{"formula": "orthorhombic MgSb2", "sg": "Immm", "xc": "G₀W₀@r2SCAN", "G0W0 electron lifetime at 2 eV [fs]": 9.9, "inelastic mean free path (IMFP) of 2 eV electrons from G₀W₀ [nm]": 8.5, "inelastic mean free path (IMFP) of 5 eV electrons from G₀W₀ [nm]": 2.5, "hot-hole lifetime at 2 eV (G0W0) [fs]": 7.2, "hole IMFP at 2 eV (G0W0) [nm]": 5.3}
{"formula": "tetragonal Y5SiS4", "sg": "I4/m", "xc": "G₀W₀@r2SCAN", "G0W0 electron lifetime at 2 eV [fs]": 6.5, "inelastic mean free path (IMFP) of 2 eV electrons from G₀W₀ [nm]": 3.8, "inelastic mean free path (IMFP) of 5 eV electrons from G₀W₀ [nm]": 0.8, "hot-hole lifetime at 2 eV (G0W0) [fs]": 9.2, "hole IMFP at 2 eV (G0W0) [nm]": 2.09}
{"formula": "Sc2Cu3", "sg": "I4/mmm", "xc": "G₀W₀@r2SCAN", "G0W0 electron lifetime at 2 eV [fs]": 4.6, "inelastic mean free path (IMFP) of 2 eV electrons from G₀W₀ [nm]": 1.1, "inelastic mean free path (IMFP) of 5 eV electrons from G₀W₀ [nm]": 0.3, "hot-hole lifetime at 2 eV (G0W0) [fs]": 6.9, "hole IMFP at 2 eV (G0W0) [nm]": 2.1}
{"formula": "eta-carbide W3Ni3C", "xc": "G₀W₀@r2SCAN", "G0W0 electron lifetime at 2 eV [fs]": 6.9, "inelastic mean free path (IMFP) of 2 eV electrons from G₀W₀ [nm]": 1.4, "inelastic mean free path (IMFP) of 5 eV electrons from G₀W₀ [nm]": 0.4, "hot-hole lifetime at 2 eV (G0W0) [fs]": 3.5, "hole IMFP at 2 eV (G0W0) [nm]": 0.3}
{"formula": "orthorhombic Y3HfN4", "sg": "Cmmm", "xc": "G₀W₀@r2SCAN", "G0W0 electron lifetime at 2 eV [fs]": 6.8, "inelastic mean free path (IMFP) of 2 eV electrons from G₀W₀ [nm]": 5.4, "inelastic mean free path (IMFP) of 5 eV electrons from G₀W₀ [nm]": 1.3}
{"formula": "tetragonal Hf4PdAg", "sg": "P4/mmm", "xc": "G₀W₀@r2SCAN", "G0W0 electron lifetime at 2 eV [fs]": 6.8, "inelastic mean free path (IMFP) of 2 eV electrons from G₀W₀ [nm]": 2.0, "inelastic mean free path (IMFP) of 5 eV electrons from G₀W₀ [nm]": 0.5, "hot-hole lifetime at 2 eV (G0W0) [fs]": 3.6, "hole IMFP at 2 eV (G0W0) [nm]": 1.3}
{"formula": "rhombohedral Ni4AlSi3", "sg": "R3", "xc": "G₀W₀@r2SCAN", "G0W0 electron lifetime at 2 eV [fs]": 9.0, "inelastic mean free path (IMFP) of 2 eV electrons from G₀W₀ [nm]": 6.0, "inelastic mean free path (IMFP) of 5 eV electrons from G₀W₀ [nm]": 2.18, "hot-hole lifetime at 2 eV (G0W0) [fs]": 11.0, "hole IMFP at 2 eV (G0W0) [nm]": 1.3}
{"formula": "MgAg3Sn", "sg": "P21/m", "case": "start: r²SCAN", "xc": "G₀W₀@r2SCAN", "G0W0 electron lifetime at 2 eV [fs]": 15.7, "inelastic mean free path (IMFP) of 2 eV electrons from G₀W₀ [nm]": 13.2, "hot-hole lifetime at 2 eV (G0W0) [fs]": 10.9, "hole IMFP at 2 eV (G0W0) [nm]": 9.0, "inelastic mean free path (IMFP) of 5 eV electrons from G₀W₀ [nm]": 2.84}